Simulation summary

K3BaSe2Cl [P4/mmm] by DFT-PBEsol → cell length a 6.477 Å, c-axis length 6.328 Å
SnO2 [P3121], (0001) surface, 6.3 Å film by HSE06+D3(BJ) → electron affinity 6.07 eV [expt.: SnO2 (P42/mnm): electron affinity 4.8 eV]
ScCuP2 [P4/nmm], (100) surface, 3.6 Å film by DFT-PBE → density of states within about 0.2 eV of the Fermi energy 0.287 states/eV per atom
Hf2ZrSe5Te, neutral zirconium-on-selenium antisite (site 4 of 5) in a sheet, 27-atom cell by DFT-PBEsol (remark: doubtful) → work function 4.25 eV
GeSi3O8 [C2] by DFT-r2SCAN → cell length a 7.053 Å, unit-cell parameter b 7.044 Å, c-axis length 6.922 Å, density 2.751 g cm⁻³, average distance from each atom to its closest neighbor 1.625 Å, average distance from Ge to its 4 nearest neighbors 1.735 Å
BaSrZr2O6 [Pmn21] by DFT-HSE06 → calculated band gap 4.92 eV
GeSiO4 (010) [P21/c], 6.5 Å film by PBE+D3(BJ) → electron affinity 5.64 eV
Al7PAs6 [Cm], cadmium replacing aluminum (site 1 of 4), 1 in 14 by DFT-PBE (remark: doubtful) → unit-cell parameter b 28.37 Å
molybdenum(IV) telluride [P21/m], arsenic replacing tellurium (site 2 of 4), 6.25% As by r2SCAN+D3(BJ) → cell length a 6.336 Å, unit-cell parameter b 3.495 Å, c-axis length 13.74 Å, avg. dopant–NN distance (3 neighbors) 2.566 Å, relative change in mean atomic volume -1.342 %
GeSb2Se4 [R3m], neutral Se-on-Ge antisite, 28-atom cell, from the pure elements by rev-vdW-DF2 → formation energy E_f 1.19 eV
ZrTiO4 [I-4m2], Bi substituting for Ti, under -1% of biaxial strain in the (001) plane, 1 in 5 by DFT-PBE → total magnetic moment per cell 0.999 Bohr magnetons, largest single-site spin moment (m_max) 0.182 Bohr magnetons
In3AsSb2 (100) [Imm2], 4.6 Å film by DFT-PBE → surface formation energy 0.30 J m⁻²
NiAs-type RhBi [P63/mmc], (10-10) surface, 3.6 Å film by SevenNet-l3i5 (machine-learned potential) → surface formation energy 0.73 J m⁻²
Zn2GaAl3O8 [R-3m], Cu substituting for Zn, 1 in 4 by SCAN → total magnetic moment per cell 1 Bohr magnetons, largest single-site spin moment (m_max) 0.686 Bohr magnetons
Hf5Si3 [P63/mcm], Nb substituting for Hf (15-fold site), 5% Nb by DFT-PBE → cell length a 7.880 Å, c-axis length 5.494 Å, avg. dopant–NN distance (15 neighbors) 3.162 Å, relative change in mean atomic volume -0.555 %
Sc3In3Y2N8 (scandium indium yttrium nitride) [Pm] by DFT-PBEsol → mean atomic volume 12.5 Å³/atom
Na2PdC2 (sodium palladium carbide) [P-3m1], neutral carbon monovacancy, 30-atom cell by DFT-r2SCAN → mean radial displacement of the defect's first coordination shell (positive outward) -0.769 Å, largest host-atom relaxation distance 0.840 Å
Lu2AlGaB8 (lutetium aluminum gallium boride) [Amm2], neutral boron monovacancy (site 1 of 5), 24-atom cell by DFT-r2SCAN → density of states within about 0.4 eV of the Fermi energy 0.175 states/eV per atom
Zn4S3O [P-43m] by DFT-PBE → density 4.322 g cm⁻³, average distance from each atom to its closest neighbor 2.173 Å, cell length a 5.236 Å, average distance from O to its 4 nearest neighbors 2.074 Å, average distance from S to its 4 nearest neighbors 2.339 Å
NbMnN [I41md], (110) surface, 7.4 Å film by DFT-PBE (remark: doubtful) → largest single-site spin moment (m_max) 2.121 Bohr magnetons
L12 Ni3Pt by DFT-PBEsol → density 13.20 g cm⁻³, average distance from each atom to its closest neighbor 2.546 Å, cell length a 3.601 Å, average distance from Pt to its 12 nearest neighbors 2.546 Å, average distance from Ni to its 12 nearest neighbors 2.546 Å [expt.: a = 3.65 Å (L1_2)]
MnP-type rhodium monogermanide (100), 11.3 Å film by DFT-r2SCAN → density of states within about 0.2 eV of the Fermi energy 0.516 states/eV per atom
HfZrS4 (hafnium zirconium sulfide) [C2/m], two-dimensional (2D) nanosheet, 2 layers by r2SCAN+D3(BJ) → E_vac − E_VBM 6.72 eV
TiCuAl3 [P3m1] by EAM (force field) → mean atomic volume 17.6 Å³/atom